DFT results

We ran PET-OMat-S (machine-learned potential) on AlB2-type ScB2 (P6/mmm) (-1.6% biaxial strain in the (0001) plane) and found that its energy relative to the unstrained cell is 8.307 meV/atom and its mean in-plane stress, positive in tension is -7.959 GPa. We ran r²SCAN+D4 on AgInGa4Te4Se4 (No. 111) and found that its volume is 28.3 Å³/atom. When BaCdAg2Zn (No. 22) is calculated with HSE06 hybrid DFT (remark: without LO-TO splitting), the highest zone-center phonon frequency is 128 cm-1. We ran rVV10 on Ba2CuZn (No. 160) and found that its lattice constant a is 4.550 Å, its lattice constant c is 24.70 Å, its density is 4.540 g/cm³ and its mean distance to the nearest neighbour is 3.010 Å. When WNbRuNi (No. 47) is calculated with DFT (PBEsol), the Poisson's ratio (Hill average) is 0.332, the longitudinal speed of sound in a polycrystal is 5.608 km/s, the transverse speed of sound in a polycrystal is 2.815 km/s and the elastic Debye temperature is 388.9 K. When Hf3VC4 (Pmmm) (on the lattice of Hf3TaC4) is calculated with r2SCAN meta-GGA, the density of states within about 0.2 eV of the Fermi level is 0.309 states/eV per atom. When RuPdAl2 (No. 123) is calculated with r2SCAN meta-GGA, the density is 8.016 g/cm³, the mean distance to the nearest neighbour is 2.601 Å, the mean distance from Pd to its 8 nearest neighbours is 2.601 Å and the mean distance from Ru to its 8 nearest neighbours is 2.601 Å. When HfSnS2Se2 (No. 164) is calculated with r²SCAN+D3(BJ), the mean electron effective mass is 0.42 m_e. We ran r2SCAN meta-GGA on CaRhAl4Si2 (No. 123) (same cell size and shape as SrRhAl4Si2) and found that its density of states within about 0.2 eV of the Fermi level is 0.208 states/eV per atom. We ran PET-MAD-S 1.6 (machine-learned potential) on MgCdSi2As4 (I-4) and found that its volume is 23.7 Å³/atom. We ran DFT (PBEsol) on TiCuZnSn (No. 47) and found that its formation energy is -0.24 eV/atom. We ran Stillinger-Weber (force field) on ordered Zn0.75Cd0.25Se (No. 38) and found that its volume is 26.4 Å³/atom. When ordered BeTe0.75Se0.25 (No. 38) is calculated with r2SCAN meta-GGA, the highest zone-centre vibration of the computed cell is 521.3 cm⁻¹ and the energy of mixing from BeSe and BeTe in the P42/mnm structure is 27.42 meV/atom. When In3B2P3As2 (No. 44) is calculated with DFT (PBEsol), the lowest optical phonon at the zone centre (negative if imaginary) is 37.73 cm⁻¹. When ZnSiPSb (No. 9) ((001) biaxial strain, ε = -0.75%) is calculated with HISS+SOC, the computed smallest direct gap is 1.704 eV. We ran SevenNet-0 (machine-learned potential) on LaZrNi2Ge2 (No. 164) and found that its shear modulus (Hill average) is 34.38 GPa, its Young's modulus (Hill average) is 93.28 GPa, its elastic constant C11 is 178.1 GPa, its elastic constant C12 is 101.6 GPa, its elastic constant C13 is 82.11 GPa and its elastic constant C33 is 119.0 GPa.